| crystal | system | functional | remark | result |
|---|---|---|---|---|
| monolayer PbTe (SnS type) | polar input structure, geometry optimized | PBEsol | not checked against measurements; it has no polar well | armchair-direction cell parameter 4.554 angstrom; lattice constant along the zigzag (ZZ) axis 4.553 angstrom; height difference h between the uppermost and lowermost atomic planes 3.32 angstrom; off-center displacement of the metal ions along the armchair axis 0.000 angstrom |
| low quartz (silica) | complex formed by Ge replacing Si and Cu in an interstitial position, most favourable atomic arrangement for each defect charge | r2SCAN | not checked against measurements | lowest principal value of the elastic dipole tensor for q = +1, EF = E_VBM (positive = expansive) 1.3 eV; median eigenvalue of Pij for q = +1 and EF = Ev (positive = lattice expansion) 2.1 eV; elastic dipole tensor, max. principal value (q = +1, EF at VBM, > 0 for expansion) 4.3 eV |
| Al/V co-substituted Pca2₁ HfO₂ (Al on 9.38% of cation sites, V on 9.38% of cation sites) | zero stress, one Hf₂₆Al₃V₃O₆₄ special quasirandom structure (SQS) | r2SCAN+rVV10 | - | mass density ρ 9.371 g/cc; effective polar phonon frequency ω_eff 235 cm-1 |
| otherwise H-terminated Si(110) | band of the Si-H stretch of SiH bonded to Ge and two Si (one mode per cell) beside the reacting site before the step Si2H6(g) → Si2H5* + H* (at two bonded surface atoms (bare Si and bare Ge)), 1.3 nm² per periodic cell | rev-vdW-DF2 | - | ν̃_harm 2050 cm-1 |